First-principles data

Compound & Case & Functional & Remark & Result \\
\hline
gaseous Nb(O)H2 & name: dihydridooxoniobium & B2GP-PLYP-D3(BJ)//ωB97X-D3(BJ) & not checked against measurements; a ground state's spin is unsure & IE_ad (rearranged cation structure) 7.81 eV \\
gaseous MoPhCl4 & name: tetrachloro(phenyl)molybdenum & ωB97M-V//ωB97X-D3(BJ) & not checked against measurements & IE_ad (rearranged cation structure) 7.58 eV \\
gaseous SnMe2(dmp) & name: (3-dimethylaminopropyl)dimethyltin & ωB97M-V//ωB97X-D3(BJ) & not checked against measurements & adiabatic ionization energy 4.43 eV \\
gaseous Rh(CO)2(NO) & name: dicarbonyl(nitrosyl)rhodium & B2GP-PLYP-D3(BJ)//ωB97X-D3(BJ) & not checked against measurements & adiabatic ionization energy 8.76 eV \\
gaseous Ir(OH) & name: hydroxoiridium & B2GP-PLYP-D3(BJ)//ωB97X-D3(BJ) & not checked against measurements & adiabatic ionization energy 8.73 eV \\
gaseous AlH2I & name: dihydridoiodoaluminium & r²SCAN-D4//ωB97X-D3(BJ) & - & adiabatic ionization energy 9.45 eV \\
gaseous MoCl5(NHtBu) & name: (tert-butylamido)pentachloromolybdenum & PBE0-D3(BJ)//ωB97X-D3(BJ) & not checked against measurements; the neutral has a lower form; the ion is at best metastable & IE_ad (rearranged cation structure) 8.04 eV \\
gaseous GeH2FCl & name: chlorofluorogermane & ωB97M-V//ωB97X-D3(BJ) & not checked against measurements & adiabatic ionization energy 11.46 eV; EA_ad 0.64 eV; anion vertical electron detachment energy (VEDE) 2.87 eV \\
gaseous Mo(allyl)3 & name: tris(allyl)molybdenum & ωB97M-V//ωB97X-D3(BJ) & not checked against measurements; a ground state's spin is unsure & adiabatic ionization energy 6.38 eV \\
gaseous SFCl & name: chlorofluorosulfur & r²SCAN-D4//ωB97X-D3(BJ) & - & adiabatic ionization energy 9.43 eV \\
gaseous IrS3 & name: iridium trisulfide & B2GP-PLYP-D3(BJ)//ωB97X-D3(BJ) & not checked against measurements; lacks the spin-orbit correction & IE_ad (rearranged cation structure) 9.32 eV \\
gaseous IrF2Cl2 & name: dichlorodifluoroiridium & B2GP-PLYP-D3(BJ)//ωB97X-D3(BJ) & not checked against measurements; a ground state's spin is unsure & adiabatic ionization energy 10.52 eV \\
gaseous CFClBr2 & name: dibromochlorofluoromethane & CCSD(T)//ωB97X-D3(BJ) & not checked against measurements & IE_ad (rearranged cation structure) 10.45 eV; E(neutral) − E(anion) with both at the neutral equilibrium geometry 0.10 eV; EA_ad 1.26 eV; anion vertical electron detachment energy (VEDE) 2.70 eV \\
gaseous SeCl(NEtMe) & name: chloro(ethylmethylamido)selenium & ωB97M-V//ωB97X-D3(BJ) & not checked against measurements; the ion is at best metastable & adiabatic ionization energy 8.04 eV \\
gaseous IrI2 & name: iridium diiodide & B2GP-PLYP-D3(BJ)//ωB97X-D3(BJ) & not checked against measurements; a ground state's spin is unsure & adiabatic ionization energy 8.77 eV \\
gaseous AlMeI & name: iodo(methyl)aluminium & CCSD(T)//ωB97X-D3(BJ) & - & adiabatic ionization energy 6.69 eV \\